Computed values

- BiAsO4 (101) in I41/a: r2SCAN+rVV10 ionization energy calculated with the slab's functional 6.50 eV, EA (slab functional) 2.95 eV
- HgCd2Cl6 (001) in P-1, against: Si: r2SCAN+rVV10 ionization energy calculated with the slab's functional 7.99 eV, EA (slab functional) 4.78 eV
- Ba2GaSbO6 (100) in Fm-3m, against: water: r2SCAN+rVV10 ionization energy calculated with the slab's functional 5.17 eV, EA (slab functional) 3.92 eV
- ThTeF2 (100) in Pmmn: r2SCAN+rVV10 ionization energy calculated with the slab's functional 4.28 eV, EA (slab functional) 2.63 eV